formula & symmetry & system & functional & surface energy γ [J m-2] \\
\hline
L12 Pt3Ag & Pm-3m & (111) face, top layer Pt3Ag, then Pt3Ag & r2SCAN & 1.44 \\